Computed values

Formula  Space group  System  Method  Remark  Result
hydroxylated wurtzite ZnO(0001), with 5.6 bridging OH per nm²  -  I atom (in I3Sn; bonded to Sn) of the adsorbed product of the step O-H* + SnI4 → O-SnI3* + HI, coverage 0.92 per nm²  r2SCAN on r2SCAN+rVV10 geometries  the slab has an unscreened polarization field; the product may have lower forms  ground-state Bader charge of I -0.34 e
Si₂Zr  Cmcm, No. 63  freestanding 1.1-nm-thick (001)-oriented thin film, 6-atomic-layer-thick film  r2SCAN  not checked against measurements  formation energy per atom relative to the parent bulk crystal at 0 K 0.293 eV atom⁻¹; excess energy normalized by the nominal surface area at 0 K 1.54 J m-2